Formula; Case; Functional; Remark; Result
O-covered Ir(111) (0.25 ML, fcc sites, 2×2); "Cl atom (bonded to W, and to Ir of the surface; Cl-W 2.82 Å, Cl-surface Ir 2.34 Å) of intact adsorbed WOCl4, adsorption density 0.98 nm⁻²"; RPBE ΔSCF on r2SCAN+rVV10 geometries; "its lab check passed, but had no case like this; partly dissociated, with a bond stretched by over 18%; at best metastable, as a reacted form is lower; a bond of the surface opens"; Cl 2p3/2 core-level binding energy relative to EF (calibrated against one experimental peak) 197.51 eV
clean rutile SnO2(110); Cl atom (bonded to Sn of the surface) of reacted SiMe3Cl (split into C3H9Si (on O) and Cl (on Sn)), adsorption density 0.78 nm⁻²; HSE06 ΔSCF on r2SCAN+rVV10 geometries; "its lab check passed, but had no case like this; other products may be lower"; Cl 2p3/2 core ionization energy (relative to the vacuum level of the surface with no adsorbate, calibrated using one experimental peak) 204.34 eV
dimerized (100) face of Si0.5Ge0.5, each dimer carrying OH on its silicon atom and H on its germanium atom, with the OH groups zigzagging from side to side along the row; "Cl atom (bonded to B; one of 3 alike) of intact adsorbed BCl3, adsorption density 0.82 nm⁻²"; HSE06 ΔSCF on r2SCAN+rVV10 geometries; "its lab check passed, but had no case like this; one random arrangement of the alloy"; Cl 2p3/2 core ionization energy (relative to the vacuum level of the surface with no adsorbate, calibrated using one experimental peak) 203.82 eV
α-cristobalite SiO2(101) with 4.9 single silanols per nm²; "Cl atom (in Cl2Sb; bonded to Sb; one of 2 alike) of the adsorbed product of the step O-H* + SbCl3 → O-SbCl2* + HCl, coverage 0.61 per nm²"; r2SCAN ΔSCF on r2SCAN+rVV10 geometries; "its lab check passed, but had no case like this; the product may have lower forms; less sure, as electrons probably drifted into a level that the hole pulls down"; Cl 2p3/2 core ionization energy (relative to the vacuum level of the surface with no adsorbate, calibrated using one experimental peak) 204.58 eV
pristine monoclinic HfO2(-111); "Cl atom (in Cl3Ti; bonded to Ti, and to 2 Hf of the surface) of the adsorbed product of the step TiCl3* → TiCl2* + Cl* (earlier: TiCl4 dissociates at its bond to Cl), adsorption density 0.76 nm⁻²"; HSE06 ΔSCF on r2SCAN+rVV10 geometries; "its lab check passed, but had no case like this; the product may have lower forms"; Cl 2p3/2 core ionization energy (relative to the vacuum level of the surface with no adsorbate, calibrated using one experimental peak) 203.80 eV
clean Cu(110); "Cl atom (in ClMoO2; bonded to Mo, and to Cu of the surface) of the adsorbed product of the step MoO2Cl2 → MoO2Cl* + Cl*, adsorption density 0.93 nm⁻²"; PBEsol ΔSCF on r2SCAN+rVV10 geometries; "its lab check passed, but had no case like this; not fully relaxed in its magnetic state; the product may have lower forms"; Cl 2p3/2 core-level binding energy relative to EF (calibrated against one experimental peak) 199.03 eV
bare bixbyite Y2O3(111); "Cl atom (bonded to Mo, and to Y of the surface; Cl-Mo 2.42 Å, Cl-surface Y 3.08 Å) of intact adsorbed MoO2Cl2, coverage 0.52 per nm²"; HSE06 ΔSCF on r2SCAN+rVV10 geometries; "its lab check passed, but had no case like this; partly dissociated, with a bond stretched by over 18%; at best metastable, as a reacted form is lower"; Cl 2p3/2 core ionization energy (relative to the vacuum level of the surface with no adsorbate, calibrated using one experimental peak) 204.31 eV
(0001)-oriented α-Al2O3 with its surface hydroxylated to 15.3 bridging OH per nm²; "Cl atom (in ClTi; bonded to Ti) of the adsorbed product of the step O-H* + (O)2TiCl2* → (O)3TiCl* + HCl (earlier: TiCl4 binds at O-H and loses Cl as HCl, then the grafted group loses Cl as HCl to another O-H), adsorption density 0.73 nm⁻²"; PBEsol ΔSCF on r2SCAN+rVV10 geometries; "its lab check passed, but had no case like this; the product may have lower forms"; Cl 2p3/2 core ionization energy (relative to the vacuum level of the surface with no adsorbate, calibrated using one experimental peak) 202.91 eV